{"formula": "gas-phase reaction Ir(acac)(CO)2 → Ir(acac)(CO) + CO", "case": "acac: acetylacetonato", "xc": "ωB97M(2)//PBE0-D3(BJ)", "remark": "not checked against measurements", "bond dissociation enthalpy at 298 K [kJ/mol]": 292.5}
{"formula": "the gas-phase reaction SeHPh → SeH + Ph", "xc": "CCSD(T)//PBE0-D3(BJ)", "remark": "not checked against measurements", "bond dissociation enthalpy at 298 K [kJ/mol]": 312.5}
{"formula": "the gas-phase reaction LaCl2(SMe) → LaCl2 + SMe", "xc": "PBE0-D3(BJ)", "remark": "not checked against measurements", "bond dissociation enthalpy at 298 K [kJ/mol]": 359.8, "reaction entropy at 298 K and 1 bar [J/(mol K)]": 149}
{"formula": "the gas-phase reaction BiMe2(OiPr) → BiMe2 + OiPr", "xc": "CCSD(T)//PBE0-D3(BJ)", "remark": "not checked against measurements", "bond dissociation enthalpy at 298 K [kJ/mol]": 265.0}